DFT-r2SCAN predicts that hexagonal InYO3 (P63cm, #185) has a spontaneous polarization Ps of 8.6 μC cm⁻², an upper bound on the polarization switching barrier of 4.8 meV atom⁻¹, an upper bound on the polar well depth of 4.8 meV atom⁻¹, an upper bound on the ideal switching field of 9.8 MV/cm and an energy difference ΔE (non-polar reference minus polar structure) of 4.8 meV atom⁻¹. DFT-r2SCAN gives orthorhombic NbGaMg2N4 (Pmn21, #31) a spontaneous polarization Ps of 115 μC cm⁻², an upper bound on the polarization switching barrier of 54.8 meV atom⁻¹, an upper bound on the polar well depth of 54.8 meV atom⁻¹, an upper bound on the ideal switching field of 15.9 MV/cm and an energy difference ΔE (non-polar reference minus polar structure) of 54.8 meV atom⁻¹. DFT-r2SCAN gives N-phase NbNaO3 a spontaneous polarization Ps of 57.3 μC cm⁻², an upper bound on the polarization switching barrier of 10.9 meV atom⁻¹, an upper bound on the polar well depth of 10.9 meV atom⁻¹, an upper bound on the ideal switching field of 3.9 MV/cm and an energy difference ΔE (non-polar reference minus polar structure) of 10.9 meV atom⁻¹. As measured, NbNaO3 (phase not stated) has a spontaneous polarisation of 12 μC/cm² (at the Curie temperature). DFT-r2SCAN predicts that LiNbO3-type ZnTiO3 (R3c) has a spontaneous polarization Ps of 95.1 μC cm⁻², an upper bound on the polarization switching barrier of 32.0 meV atom⁻¹, an upper bound on the polar well depth of 32.0 meV atom⁻¹, an upper bound on the ideal switching field of 8.2 MV/cm and an energy difference ΔE (non-polar reference minus polar structure) of 32.0 meV atom⁻¹. DFT-r2SCAN gives orthorhombic SnZnLa2S5 (Cmc21, #36) a spontaneous polarization Ps of 29.4 μC cm⁻², an upper bound on the polarization switching barrier of 57.8 meV atom⁻¹, an upper bound on the polar well depth of 55.6 meV atom⁻¹, an upper bound on the ideal switching field of 35.8 MV/cm and an energy difference ΔE (non-polar reference minus polar structure) of 55.6 meV atom⁻¹. DFT-r2SCAN predicts that YAs3O9 (Cc) has a spontaneous polarization Ps of 2.0 μC cm⁻², an upper bound on the polarization switching barrier of 23.3 meV atom⁻¹, an upper bound on the polar well depth of 23.3 meV atom⁻¹, an upper bound on the ideal switching field of 178 MV/cm and an energy difference ΔE (non-polar reference minus polar structure) of 23.3 meV atom⁻¹. r2SCAN+rVV10 gives hexagonal MoSeS (P-6m2, #187) a spontaneous polarization Ps of 0.0 μC cm⁻². DFT-r2SCAN gives orthorhombic LaBaON (Pca21, #29) a spontaneous polarization Ps of 33.1 μC cm⁻², an upper bound on the polarization switching barrier of 7.7 meV atom⁻¹, an upper bound on the polar well depth of 7.7 meV atom⁻¹, an upper bound on the ideal switching field of 2.5 MV/cm and an energy difference ΔE (non-polar reference minus polar structure) of 7.7 meV atom⁻¹. DFT-r2SCAN predicts that rhombohedral Mg2BiSbO6 (R3, #146) has a spontaneous polarization Ps of 81.2 μC cm⁻², an upper bound on the polarization switching barrier of 112 meV atom⁻¹, an upper bound on the polar well depth of 53.2 meV atom⁻¹, an upper bound on the ideal switching field of 60.2 MV/cm and an energy difference ΔE (non-polar reference minus polar structure) of 53.2 meV atom⁻¹. DFT-r2SCAN gives polar OsLiO3 a spontaneous polarization Ps of 26.2 μC cm⁻², an upper bound on the polarization switching barrier of 6.7 meV atom⁻¹, an upper bound on the polar well depth of 6.7 meV atom⁻¹, an upper bound on the ideal switching field of 6.5 MV/cm and an energy difference ΔE (non-polar reference minus polar structure) of 6.7 meV atom⁻¹. r2SCAN+U predicts that orthorhombic Fe2O3 (Pna21, #33) has a spontaneous polarization Ps of 20.2 μC cm⁻², an upper bound on the polarization switching barrier of 16.1 meV atom⁻¹, an upper bound on the polar well depth of 16.1 meV atom⁻¹, an upper bound on the ideal switching field of 18.6 MV/cm and an energy difference ΔE (non-polar reference minus polar structure) of 16.1 meV atom⁻¹. DFT-r2SCAN gives orthorhombic BeZnS2 (Pmc21, #26) a spontaneous polarization Ps of 71.1 μC cm⁻², an upper bound on the polarization switching barrier of 211 meV atom⁻¹, an upper bound on the polar well depth of 211 meV atom⁻¹, an upper bound on the ideal switching field of 41.8 MV/cm and an energy difference ΔE (non-polar reference minus polar structure) of 211 meV atom⁻¹. DFT-r2SCAN predicts that BiScS3 (R3c) has a spontaneous polarization Ps of 64.9 μC cm⁻², an upper bound on the polarization switching barrier of 147 meV atom⁻¹, an upper bound on the polar well depth of 147 meV atom⁻¹, an upper bound on the ideal switching field of 26.5 MV/cm and an energy difference ΔE (non-polar reference minus polar structure) of 147 meV atom⁻¹. r2SCAN+rVV10 gives monoclinic TcKCl3 (C2/c, #15) a spontaneous polarization Ps of 0.0 μC cm⁻². r2SCAN+rVV10 predicts that Ba2YGaS5 (Cmc21) has a spontaneous polarization Ps of 30.1 μC cm⁻², an upper bound on the polarization switching barrier of 194 meV atom⁻¹, an upper bound on the polar well depth of 185 meV atom⁻¹, an upper bound on the ideal switching field of 101 MV/cm and an energy difference ΔE (non-polar reference minus polar structure) of 185 meV atom⁻¹. DFT-r2SCAN predicts that Sr2Ta2O7 (Cmc21) has a spontaneous polarization Ps of 3.8 μC cm⁻², an upper bound on the polarization switching barrier of 0.0 meV atom⁻¹, an upper bound on the polar well depth of 0.0 meV atom⁻¹ and an energy difference ΔE (non-polar reference minus polar structure) of 0.0 meV atom⁻¹. r2SCAN+U predicts that orthorhombic MnBaF4 (Cmc21, #36) has a spontaneous polarization Ps of 13.7 μC cm⁻², an upper bound on the polarization switching barrier of 31.4 meV atom⁻¹, an upper bound on the polar well depth of 31.4 meV atom⁻¹, an upper bound on the ideal switching field of 35.9 MV/cm and an energy difference ΔE (non-polar reference minus polar structure) of 31.4 meV atom⁻¹. DFT-r2SCAN gives monoclinic InP3O9 (Cc, #9) a spontaneous polarization Ps of 2.1 μC cm⁻², an upper bound on the polarization switching barrier of 8.7 meV atom⁻¹, an upper bound on the polar well depth of 8.7 meV atom⁻¹, an upper bound on the ideal switching field of 77.7 MV/cm and an energy difference ΔE (non-polar reference minus polar structure) of 8.7 meV atom⁻¹. DFT-r2SCAN predicts that ZnGaON (Pca21) has a spontaneous polarization Ps of 109 μC cm⁻², an upper bound on the polarization switching barrier of 167 meV atom⁻¹, an upper bound on the polar well depth of 167 meV atom⁻¹, an upper bound on the ideal switching field of 36.7 MV/cm and an energy difference ΔE (non-polar reference minus polar structure) of 167 meV atom⁻¹. DFT-r2SCAN gives Ca11Mn2N10 (Cm) a spontaneous polarization Ps of 26.3 μC cm⁻², an upper bound on the polarization switching barrier of 38.1 meV atom⁻¹, an upper bound on the polar well depth of 38.1 meV atom⁻¹, an upper bound on the ideal switching field of 26.4 MV/cm and an energy difference ΔE (non-polar reference minus polar structure) of 38.1 meV atom⁻¹. DFT-r2SCAN gives LiBaB9O15 (R3c) a spontaneous polarization Ps of 2.6 μC cm⁻², an upper bound on the polarization switching barrier of 0.0 meV atom⁻¹, an upper bound on the polar well depth of 0.0 meV atom⁻¹ and an energy difference ΔE (non-polar reference minus polar structure) of 0.0 meV atom⁻¹. r2SCAN+rVV10 gives monoclinic AuLaS2 (Pc, #7) a spontaneous polarization Ps of 3.5 μC cm⁻², an upper bound on the polarization switching barrier of 0.4 meV atom⁻¹, an upper bound on the polar well depth of 0.4 meV atom⁻¹, an upper bound on the ideal switching field of 1.0 MV/cm and an energy difference ΔE (non-polar reference minus polar structure) of 0.4 meV atom⁻¹. DFT-r2SCAN predicts that 15R-ZnS (R3m, #160) has a spontaneous polarization Ps of 63.7 μC cm⁻², an upper bound on the polarization switching barrier of 292 meV atom⁻¹, an upper bound on the polar well depth of 292 meV atom⁻¹, an upper bound on the ideal switching field of 76.6 MV/cm and an energy difference ΔE (non-polar reference minus polar structure) of 292 meV atom⁻¹. DFT-r2SCAN gives tetragonal Ti4Sr3BaO12 (I4mm, #107) a spontaneous polarization Ps of 26.4 μC cm⁻², an upper bound on the polarization switching barrier of 0.8 meV atom⁻¹, an upper bound on the polar well depth of 0.8 meV atom⁻¹, an upper bound on the ideal switching field of 0.6 MV/cm and an energy difference ΔE (non-polar reference minus polar structure) of 0.8 meV atom⁻¹.